crystal & system & functional & remark & result \\
\hline
amorphous Ga-Zn-O with Ga:Zn = 1:2 & O atom (neighbours Ga at 1.84 Å (which has 4 O), Zn at 1.89 Å (4 O), Ga at 1.90 Å (4 O); 2.04 Å from the defect) at an O vacancy (charge +2; the missing O was bonded to 1 Ga and 2 Zn; nearest metals Zn at 1.9 Å, Ga at 2.2 Å, Zn at 2.6 Å, Ga at 3.2 Å and Ga at 3.9 Å), 1 eV broadening, energy scale calibrated to ZnO's measured peak & r2SCAN with half a core hole & not checked against measurements; a learned potential made the glass; includes a lasting rearrangement of the glass & peak absorption cross section at the oxygen K edge (1st peak out of 3) 1.17 Mb; O K-edge XAS intensity at the top of peak 2 of 3 (as a cross section) 1.12 Mb; absolute height of the 3rd of 3 oxygen K-edge absorption peaks 0.45 Mb \\
intermediate of the gas-phase ligand exchange Rh(MeCp)(chd) + AlCl3 → Rh(chd)Cl + Al(MeCp)Cl2 & singlet, with both the old and the new bonds; chd: 1,3-cyclohexadiene & ωB97X-D3(BJ) & - & Al–C distance (bond formed in the reaction) 2.00 Å; Mayer bond order of the new Al–C bond made by the reaction 0.98 \\